{"formula": "rhombohedral CeLi₂KCl₆", "sg": "#146", "xc": "r2SCAN+U", "Ce local moment [Bohr magnetons]": 0.99}
{"formula": "rhombohedral GaBiNa₂Br₆", "sg": "#146", "xc": "r2SCAN shifted to the HSE06 gap + SOC", "computed offset of the absorption onset above the band gap [eV]": 0.06, "photon energy at which the direct absorption coefficient reaches 10 μm⁻¹ [eV]": 2.37, "589 nm absorption coefficient due to k-conserving transitions [per μm]": 3.3, "ideal solar cell efficiency for a 0.5 μm thick absorber with direct absorption only [%]": 24.7}
{"formula": "monoclinic Pt₂Pd₃Fe", "sg": "#11", "xc": "r2SCAN meta-GGA", "magnetization M [μ_B/atom]": 0.83}
{"formula": "rhombohedral CeLi₈S₆", "sg": "#148", "xc": "r2SCAN meta-GGA", "splitting of the top two valence bands [eV]": 0.00}
{"formula": "hexagonal Ta₄CaS₈", "sg": "#194", "xc": "r2SCAN meta-GGA", "imaginary dielectric function ε2 (interband only) at 0.5 eV": 14, "imaginary dielectric function ε2 (interband only) at 0.75 eV": 2.9, "imaginary dielectric function ε2 (interband only) at 1 eV": 0.33, "imaginary dielectric function ε2 (interband only) at 1.25 eV": 0.06, "imaginary dielectric function ε2 (interband only) at 1.5 eV": 0.01, "imaginary dielectric function ε2 (interband only) at 2 eV": 1.7}
{"formula": "tetragonal AlGaZn₁₄", "sg": "#123", "xc": "r2SCAN meta-GGA", "resistivity–mean free path product along the worst axis [×10⁻¹⁶ Ω m²]": 6.87}
{"formula": "cubic AlFe₄Zr", "sg": "#216", "xc": "r2SCAN meta-GGA", "density of states at the Fermi energy [per eV per atom]": 0.72}
{"formula": "monoclinic PuO₂H₂Cl", "sg": "#11", "xc": "r2SCAN+U", "V/N [Å³/atom]": 12.7}